1. BaAl2 intermetallic (Fd-3m): OFR2 ΔE_f -0.3 eV atom⁻¹
2. Fe7Al2 intermetallic (P-3m1), P = 9 GPa: r2SCAN+rVV10 calculated bandgap energy 0.0 eV
3. RbMgSb (P4/nmm): PET-OMat-S+D3(BJ) (machine-learned potential) incompressibility 24 GPa
4. Mg4SSeTe2 (Amm2): DFT-PBEsol Θ_D (elastic) 219.9 K